r²SCAN+rVV10 run on Se vacancy with added 2 F near the interface of amorphous HfO2 on monolayer WSe2, d = 1.6 Å from interface 1 into ML WSe2 (remark: one site in one model; not checked against measurements) finished: binding energy (positive if bound) relative to 2 separate atoms of interstitial F 1.8 Å into the amorphous HfO2 (Fermi level at the VBM of monolayer WSe2) = 1.67 eV, binding energy (positive if bound) relative to 2 separate atoms of interstitial F 1.8 Å into the amorphous HfO2 (Fermi level at mid-gap of monolayer WSe2) = 0.26 eV, binding energy (positive if bound) relative to 2 separate atoms of interstitial F 1.8 Å into the amorphous HfO2 (Fermi level at the CBM of monolayer WSe2) = -1.05 eV